Simulation summary

DFT-r2SCAN gives Y2ScGa6 (space group P6/mmm) a Fermi-level DOS projected onto Y 4d orbitals (per eV per Y atom) of 0.68, a Fermi-level DOS projected onto Sc 3d orbitals (per eV per Sc atom) of 0.88, a Fermi-level DOS projected onto Ga 4s orbitals (per eV per Ga atom) of 0.013 and a Fermi-level DOS projected onto Ga 4p orbitals (per eV per Ga atom) of 0.17.
DFT-r2SCAN predicts that CeEuPt<sub>2</sub>Ge<sub>4</sub> (space group Amm2, No. 38) has a Fermi-level DOS projected onto Ce 5d orbitals (per eV per Ce atom) of 0.44, a Fermi-level DOS projected onto Ce 4f orbitals (per eV per Ce atom) of 0.74, a Fermi-level DOS projected onto Eu 5d orbitals (per eV per Eu atom) of 0.37, a Fermi-level DOS projected onto Eu 4f orbitals (per eV per Eu atom) of 1.03, a Fermi-level DOS projected onto Pt 5d orbitals (per eV per Pt atom) of 0.25 and a Fermi-level DOS projected onto Ge 4s orbitals (per eV per Ge atom) of 0.073.
DFT-r2SCAN gives Ti<sub>3</sub>Nb<sub>3</sub>Ir<sub>2</sub> (space group R32, No. 155) a Fermi-level DOS projected onto Ti 3d orbitals (per eV per Ti atom) of 0.62, a Fermi-level DOS projected onto Nb 4d orbitals (per eV per Nb atom) of 0.55 and a Fermi-level DOS projected onto Ir 5d orbitals (per eV per Ir atom) of 0.30.
DFT-r2SCAN gives CaCu<sub>2</sub>Ga (space group R-3m, No. 166) a Fermi-level DOS projected onto Ca 3d orbitals (per eV per Ca atom) of 0.32, a Fermi-level DOS projected onto Cu 3d orbitals (per eV per Cu atom) of 0.11, a Fermi-level DOS projected onto Ga 4s orbitals (per eV per Ga atom) of 0.035 and a Fermi-level DOS projected onto Ga 4p orbitals (per eV per Ga atom) of 0.66.
r2SCAN+rVV10 gives Pt<sub>2</sub>Bi<sub>3</sub>Sb (space group P2<sub>1</sub>, No. 4) a Fermi-level DOS projected onto Pt 5d orbitals (per eV per Pt atom) of 0.11, a Fermi-level DOS projected onto Bi 6s orbitals (per eV per Bi atom) of 0.025, a Fermi-level DOS projected onto Bi 6p orbitals (per eV per Bi atom) of 0.26, a Fermi-level DOS projected onto Sb 5s orbitals (per eV per Sb atom) of 0.030 and a Fermi-level DOS projected onto Sb 5p orbitals (per eV per Sb atom) of 0.21.
DFT-r2SCAN predicts that Rb<sub>3</sub>GaPb<sub>4</sub> (space group Pmmn, No. 59) has a Fermi-level DOS projected onto Ga 4s orbitals (per eV per Ga atom) of 0.038, a Fermi-level DOS projected onto Ga 4p orbitals (per eV per Ga atom) of 0.53, a Fermi-level DOS projected onto Pb 6s orbitals (per eV per Pb atom) of 0.031 and a Fermi-level DOS projected onto Pb 6p orbitals (per eV per Pb atom) of 0.40.
DFT-r2SCAN predicts that SrNi<sub>4</sub>Sb<sub>2</sub> (space group R-3m, No. 166) has a Fermi-level DOS projected onto Sr 4d orbitals (per eV per Sr atom) of 0.18, a Fermi-level DOS projected onto Ni 3d orbitals (per eV per Ni atom) of 0.66, a Fermi-level DOS projected onto Sb 5s orbitals (per eV per Sb atom) of 0.019 and a Fermi-level DOS projected onto Sb 5p orbitals (per eV per Sb atom) of 0.26.
DFT-r2SCAN predicts that CaZnGa (space group Pnma) has a Fermi-level DOS projected onto Ca 3d orbitals (per eV per Ca atom) of 0.45, a Fermi-level DOS projected onto Zn 3d orbitals (per eV per Zn atom) of 0.014, a Fermi-level DOS projected onto Ga 4s orbitals (per eV per Ga atom) of 0.022 and a Fermi-level DOS projected onto Ga 4p orbitals (per eV per Ga atom) of 0.70.
DFT-r2SCAN predicts that HfPtZn (space group P-62m) has a Fermi-level DOS projected onto Hf 5d orbitals (per eV per Hf atom) of 0.81, a Fermi-level DOS projected onto Pt 5d orbitals (per eV per Pt atom) of 0.16 and a Fermi-level DOS projected onto Zn 3d orbitals (per eV per Zn atom) of 0.010.
DFT-r2SCAN gives Sc2PtGa (space group P21/m) a Fermi-level DOS projected onto Sc 3d orbitals (per eV per Sc atom) of 0.48, a Fermi-level DOS projected onto Pt 5d orbitals (per eV per Pt atom) of 0.12, a Fermi-level DOS projected onto Ga 4s orbitals (per eV per Ga atom) of 0.019 and a Fermi-level DOS projected onto Ga 4p orbitals (per eV per Ga atom) of 0.39.
DFT-r2SCAN predicts that Pd<sub>5</sub>ZnAs (space group P4/mmm, No. 123) has a Fermi-level DOS projected onto Pd 4d orbitals (per eV per Pd atom) of 0.21, a Fermi-level DOS projected onto Zn 3d orbitals (per eV per Zn atom) of 0.013, a Fermi-level DOS projected onto As 4s orbitals (per eV per As atom) of 0.044 and a Fermi-level DOS projected onto As 4p orbitals (per eV per As atom) of 0.40.
DFT-r2SCAN gives PdTi2S4 (space group C2/m) a Fermi-level DOS projected onto Pd 4d orbitals (per eV per Pd atom) of 0.44, a Fermi-level DOS projected onto Ti 3d orbitals (per eV per Ti atom) of 0.29 and a Fermi-level DOS projected onto S 3p orbitals (per eV per S atom) of 0.12.
DFT-r2SCAN predicts that Ti<sub>3</sub>NbIr (space group P-1, No. 2) has a Fermi-level DOS projected onto Ti 3d orbitals (per eV per Ti atom) of 1.07, a Fermi-level DOS projected onto Nb 4d orbitals (per eV per Nb atom) of 0.93 and a Fermi-level DOS projected onto Ir 5d orbitals (per eV per Ir atom) of 0.21.
DFT-r2SCAN gives Nd<sub>2</sub>WC<sub>2</sub> (space group P4<sub>2</sub>/mnm, No. 136) a Fermi-level DOS projected onto Nd 5d orbitals (per eV per Nd atom) of 0.52, a Fermi-level DOS projected onto W 5d orbitals (per eV per W atom) of 0.71 and a Fermi-level DOS projected onto C 2p orbitals (per eV per C atom) of 0.15.
DFT-r2SCAN predicts that Co7Ni2Ir (space group C2/m) has a Fermi-level DOS projected onto Co 3d orbitals (per eV per Co atom) of 0.91, a Fermi-level DOS projected onto Ni 3d orbitals (per eV per Ni atom) of 0.88 and a Fermi-level DOS projected onto Ir 5d orbitals (per eV per Ir atom) of 0.71.
DFT-r2SCAN gives Nb<sub>4</sub>SiB (space group P4/mcc, No. 124) a Fermi-level DOS projected onto Nb 4d orbitals (per eV per Nb atom) of 0.58, a Fermi-level DOS projected onto Si 3p orbitals (per eV per Si atom) of 0.067 and a Fermi-level DOS projected onto B 2p orbitals (per eV per B atom) of 0.089.
DFT-r2SCAN predicts that hexagonal Pd<sub>2</sub>Ge (space group P-62m, No. 189) has a Fermi-level DOS projected onto Pd 4d orbitals (per eV per Pd atom) of 0.13, a Fermi-level DOS projected onto Ge 4s orbitals (per eV per Ge atom) of 0.053 and a Fermi-level DOS projected onto Ge 4p orbitals (per eV per Ge atom) of 0.26.
DFT-r2SCAN gives CePt<sub>5</sub>Sb (space group P-1, No. 2) a Fermi-level DOS projected onto Ce 5d orbitals (per eV per Ce atom) of 0.14, a Fermi-level DOS projected onto Ce 4f orbitals (per eV per Ce atom) of 1.87, a Fermi-level DOS projected onto Pt 5d orbitals (per eV per Pt atom) of 0.28, a Fermi-level DOS projected onto Sb 5s orbitals (per eV per Sb atom) of 0.020 and a Fermi-level DOS projected onto Sb 5p orbitals (per eV per Sb atom) of 0.21.
DFT-r2SCAN gives Sc<sub>2</sub>Cu<sub>2</sub>P<sub>3</sub> (space group C2/m, No. 12) a Fermi-level DOS projected onto Sc 3d orbitals (per eV per Sc atom) of 0.15, a Fermi-level DOS projected onto Cu 3d orbitals (per eV per Cu atom) of 0.027 and a Fermi-level DOS projected onto P 3p orbitals (per eV per P atom) of 0.055.
DFT-r2SCAN predicts that Sc2IrAgC (space group P4/mmm) has a Fermi-level DOS projected onto Sc 3d orbitals (per eV per Sc atom) of 0.28, a Fermi-level DOS projected onto Ir 5d orbitals (per eV per Ir atom) of 0.16, a Fermi-level DOS projected onto Ag 4d orbitals (per eV per Ag atom) of 0.026 and a Fermi-level DOS projected onto C 2p orbitals (per eV per C atom) of 0.043.
DFT-r2SCAN predicts that Ti2Au3Zn (space group P-3m1) has a Fermi-level DOS projected onto Ti 3d orbitals (per eV per Ti atom) of 1.19, a Fermi-level DOS projected onto Au 5d orbitals (per eV per Au atom) of 0.11 and a Fermi-level DOS projected onto Zn 3d orbitals (per eV per Zn atom) of 0.006.
DFT-r2SCAN predicts that Sr<sub>4</sub>Pt<sub>2</sub>Al<sub>3</sub> (space group C2/m, No. 12) has a Fermi-level DOS projected onto Sr 4d orbitals (per eV per Sr atom) of 0.41, a Fermi-level DOS projected onto Pt 5d orbitals (per eV per Pt atom) of 0.17 and a Fermi-level DOS projected onto Al 3p orbitals (per eV per Al atom) of 0.40.
DFT-r2SCAN predicts that La<sub>7</sub>Rh<sub>3</sub> (space group P6<sub>3</sub>mc, No. 186) has a Fermi-level DOS projected onto La 5d orbitals (per eV per La atom) of 1.10, a Fermi-level DOS projected onto La 4f orbitals (per eV per La atom) of 0.094 and a Fermi-level DOS projected onto Rh 4d orbitals (per eV per Rh atom) of 0.24.
DFT-r2SCAN predicts that Sr<sub>3</sub>Ca<sub>2</sub>Pt<sub>2</sub> (space group C2/c, No. 15) has a Fermi-level DOS projected onto Sr 4d orbitals (per eV per Sr atom) of 0.52, a Fermi-level DOS projected onto Ca 3d orbitals (per eV per Ca atom) of 0.35 and a Fermi-level DOS projected onto Pt 5d orbitals (per eV per Pt atom) of 0.084.
DFT-r2SCAN gives U3Au3Sn4 (space group I-43d) a Fermi-level DOS projected onto U 6d orbitals (per eV per U atom) of 0.39, a Fermi-level DOS projected onto U 5f orbitals (per eV per U atom) of 0.90, a Fermi-level DOS projected onto Au 5d orbitals (per eV per Au atom) of 0.070, a Fermi-level DOS projected onto Sn 5s orbitals (per eV per Sn atom) of 0.031 and a Fermi-level DOS projected onto Sn 5p orbitals (per eV per Sn atom) of 0.36.
r2SCAN+rVV10 gives La2CoSe (space group Cmcm) a Fermi-level DOS projected onto La 5d orbitals (per eV per La atom) of 0.46, a Fermi-level DOS projected onto La 4f orbitals (per eV per La atom) of 0.076, a Fermi-level DOS projected onto Co 3d orbitals (per eV per Co atom) of 0.29 and a Fermi-level DOS projected onto Se 4p orbitals (per eV per Se atom) of 0.042.
DFT-r2SCAN predicts that ScPd4Ag (space group C2/m) has a Fermi-level DOS projected onto Sc 3d orbitals (per eV per Sc atom) of 0.36, a Fermi-level DOS projected onto Pd 4d orbitals (per eV per Pd atom) of 0.22 and a Fermi-level DOS projected onto Ag 4d orbitals (per eV per Ag atom) of 0.062.
DFT-r2SCAN gives Hf<sub>2</sub>Rh<sub>3</sub>Zn<sub>2</sub> (space group C2/m, No. 12) a Fermi-level DOS projected onto Hf 5d orbitals (per eV per Hf atom) of 0.47, a Fermi-level DOS projected onto Rh 4d orbitals (per eV per Rh atom) of 0.24 and a Fermi-level DOS projected onto Zn 3d orbitals (per eV per Zn atom) of 0.009.
DFT-r2SCAN gives Nb<sub>5</sub>Se<sub>4</sub> (space group I4/m, No. 87) a Fermi-level DOS projected onto Nb 4d orbitals (per eV per Nb atom) of 0.81 and a Fermi-level DOS projected onto Se 4p orbitals (per eV per Se atom) of 0.12.
DFT-r2SCAN gives Zr<sub>5</sub>Pb<sub>3</sub>Sn (space group P6<sub>3</sub>/mcm, No. 193) a Fermi-level DOS projected onto Zr 4d orbitals (per eV per Zr atom) of 0.73, a Fermi-level DOS projected onto Pb 6s orbitals (per eV per Pb atom) of 0.009, a Fermi-level DOS projected onto Pb 6p orbitals (per eV per Pb atom) of 0.10, a Fermi-level DOS projected onto Sn 5s orbitals (per eV per Sn atom) of 0.012 and a Fermi-level DOS projected onto Sn 5p orbitals (per eV per Sn atom) of 0.22.
DFT-r2SCAN gives Pd<sub>2</sub>PtAu<sub>3</sub> (space group P-1, No. 2) a Fermi-level DOS projected onto Pd 4d orbitals (per eV per Pd atom) of 0.70, a Fermi-level DOS projected onto Pt 5d orbitals (per eV per Pt atom) of 1.14 and a Fermi-level DOS projected onto Au 5d orbitals (per eV per Au atom) of 0.14.
DFT-r2SCAN gives Ca<sub>2</sub>Ni<sub>3</sub>Ga<sub>9</sub> (space group C2/c, No. 15) a Fermi-level DOS projected onto Ca 3d orbitals (per eV per Ca atom) of 0.22, a Fermi-level DOS projected onto Ni 3d orbitals (per eV per Ni atom) of 0.18, a Fermi-level DOS projected onto Ga 4s orbitals (per eV per Ga atom) of 0.028 and a Fermi-level DOS projected onto Ga 4p orbitals (per eV per Ga atom) of 0.12.